First-principles data

r²SCAN+rVV10 gives a Pb atom occupying a Tl lattice site (Pb_Tl) in hexagonal thallium(I) bromide (TlBr) (#194) (1/18 substitution) (remark: doubtful) a substitution energy E_sub of 1.09 eV.

r²SCAN predicts that a Sn atom occupying a Zn lattice site (Sn_Zn) (site 2 of 2) in orthorhombic ordered Mg0.25Zn0.75O (#65) (1/12 substitution) has a substitution energy E_sub of 3.25 eV.

SevenNet-0+D3(BJ) (machine-learned potential) gives As substituting for Sb (site 1 of 3) in SbTe (P-3m1) (1 in 24) a substitution energy E_sub of 0.31 eV.

r²SCAN predicts that S substituting for As in Ca4NAsTe (Cmcm) (1 in 4) has a substitution energy E_sub of -0.27 eV.

r²SCAN predicts that an In atom occupying a Si lattice site (In_Si) in trigonal Sc3Zn4Si2 (#157) (1/6 substitution) has a substitution energy E_sub of 0.97 eV.

r²SCAN+SOC gives a Na atom occupying a Ca lattice site (Na_Ca) in tetragonal CaYSe2 (#123) (1/8 substitution) (remark: doubtful: it includes the strain energy of another functional's geometry) a substitution energy E_sub of 0.64 eV.

PET-MAD-S 1.6 (machine-learned potential) predicts that a Pb atom occupying a Ti lattice site (Pb_Ti) (8-fold site) in hexagonal Ti5Sn3 (#193) (1/20 substitution) has a substitution energy E_sub of 2.91 eV.

r²SCAN predicts that a Pt atom occupying an Ir lattice site (Pt_Ir) in tetragonal Mg4IrZn (#140) (1/8 substitution) has a substitution energy E_sub of -0.87 eV.

vdW-DF2 predicts that Re substituting for Cu (site 2 of 2) in Cu2ZnGeTe4 (I-4) (1 in 8) (remark: doubtful: it includes the strain energy of another functional's geometry) has a substitution energy E_sub of 2.19 eV.

rVV10 gives Ti substituting for Sn in CuSbSnS4 (Imma) (1 in 4) (remark: doubtful: it includes the strain energy of another functional's geometry) a substitution energy E_sub of -2.86 eV.

HSE06 predicts that Zn substituting for Mn in CrMnAs (P4/nmm) (1 in 8) (remark: doubtful: it includes the strain energy of another functional's geometry) has a substitution energy E_sub of -0.20 eV.

PET-OMat-S (machine-learned potential) predicts that a Mn atom occupying a W lattice site (Mn_W) in ω-tungsten diboride (1/16 substitution) has a substitution energy E_sub of 0.14 eV.

BEEF-vdW predicts that a Sn atom occupying an As lattice site (Sn_As) (8-fold site) in orthorhombic Sr2Ag4SbAs3 (#21) (1/9 substitution) (remark: doubtful: it includes the strain energy of another functional's geometry) has a substitution energy E_sub of 0.04 eV.

rev-vdW-DF2 predicts that a Pb atom occupying a Sn lattice site (Pb_Sn) in tetragonal Zn2SnGeAs4 (#82) (1/5 substitution) (remark: doubtful: it includes the strain energy of another functional's geometry) has a substitution energy E_sub of 0.57 eV.

HSE06 predicts that In substituting for Zn (site 4 of 5) in Mg3Zn5S5Se3 (Pm) (1 in 10) has a substitution energy E_sub of 2.00 eV.

rVV10 predicts that an As atom occupying a Sn lattice site (As_Sn) in rhombohedral SnSb2Te4 (#166) (1/4 substitution) has a substitution energy E_sub of 1.30 eV.

GGA-PBEsol predicts that a Ta atom occupying a Ca lattice site (Ta_Ca) in hexagonal CaIn2Bi2 (#194) (1/6 substitution) (remark: doubtful) has a substitution energy E_sub of 4.74 eV.

vdW-DF3-opt2 predicts that P substituting for As (9-fold site) in CaPd6As4 (P-6m2) (1 in 12) has a substitution energy E_sub of -0.29 eV.

PET-OMat-S+D3(BJ) (machine-learned potential) gives an Au atom occupying a Cd lattice site (Au_Cd) in monoclinic AgCdInSe3 (#8) (1/6 substitution) a substitution energy E_sub of 1.62 eV.

HSE06 predicts that an As atom occupying a Sb lattice site (As_Sb) in trigonal Pd6SiSb2 (#157) (1/12 substitution) has a substitution energy E_sub of 0.28 eV.

r²SCAN gives a Sc atom occupying an Y lattice site (Sc_Y) (site 2 of 3) in monoclinic LaY5N6 (#12) (1/20 substitution) a substitution energy E_sub of 0.20 eV.

GGA-PBEsol gives a Ta atom occupying a Zr lattice site (Ta_Zr) (next to 6 Cu and 6 P) in trigonal Zr3Fe2Cu2P4 (#164) (1/9 substitution) a substitution energy E_sub of 2.12 eV.

r²SCAN predicts that a Sb atom occupying a Bi lattice site (Sb_Bi) (site 2 of 3) in tetragonal BaSrMg2Bi4 (#107) (1/20 substitution) has a substitution energy E_sub of -0.36 eV.

rev-vdW-DF2 gives an Al atom occupying an As lattice site (Al_As) in hexagonal ordered TaAs0.4P0.6 (#187) (1/6 substitution) (remark: doubtful: it includes the strain energy of another functional's geometry) a substitution energy E_sub of 2.44 eV.

GGA-PBEsol predicts that a Cu atom occupying a Ni lattice site (Cu_Ni) (next to 3 Fe and 9 Ni) in trigonal FeCo3Ni8 (#162) (1/24 substitution) has a substitution energy E_sub of 0.22 eV.

HSE06 predicts that Ta substituting for Ti in Ti2MoSb (P4/mmm) (1 in 16) has a substitution energy E_sub of 0.53 eV.

vdW-DF3-opt1 predicts that a Cs atom occupying a K lattice site (Cs_K) in monoclinic KAuS3 (#15) (1/6 substitution) (remark: doubtful: it includes the strain energy of another functional's geometry) has a substitution energy E_sub of -0.18 eV.

HSE06 predicts that a Zn atom occupying a Mn lattice site (Zn_Mn) in orthorhombic YMnGe (#62) (1/8 substitution) (remark: doubtful: it includes the strain energy of another functional's geometry) has a substitution energy E_sub of -0.33 eV.

r²SCAN+SOC predicts that a Ga atom occupying a Cd lattice site (Ga_Cd) (site 3 of 3) in monoclinic MgCd3Zn4O8 (#6) (1/6 substitution) (remark: doubtful: it includes the strain energy of another functional's geometry) has a substitution energy E_sub of -1.67 eV.

LDA predicts that a Cl atom occupying a Se lattice site (Cl_Se) in orthorhombic Cd2HgS2Se (#44) (1/5 substitution) (remark: doubtful: it includes the strain energy of another functional's geometry) has a substitution energy E_sub of -0.06 eV.

r²SCAN+SOC predicts that Pd substituting for Pt in Y2Pt (Pnma) (1 in 8) (remark: doubtful: it includes the strain energy of another functional's geometry) has a substitution energy E_sub of 1.08 eV.

r²SCAN gives a Bi atom occupying a Sb lattice site (Bi_Sb) in cubic RbKNaSb (#216) (1/8 substitution) a substitution energy E_sub of 0.20 eV.